orthorhombic Ba$_3$SnBr$_2$ (Immm)
functional: HSE06
bandgap calculated with spin–orbit coupling (SOC): 0.00 eV

tetragonal La$_6$CoIrIn$_2$ (I4/mmm)
functional: r2SCAN
bandgap calculated with spin–orbit coupling (SOC): 0.00 eV